interstitial H atom beneath the Mo(111) surface, the most weakly bound atom of an adsorbed layer of 15.5 H atoms/nm² (8 per cell), with the others left on the surface, most stable site up to 2.15 Å deep; rev-vdW-DF2; vibrational frequency of H in the fixed host (lowest of three modes): 831 cm⁻¹; vibrational frequency of H in the fixed host (middle of three modes): 1078 cm⁻¹; vibrational frequency of H in the fixed host (highest of three modes): 1455 cm⁻¹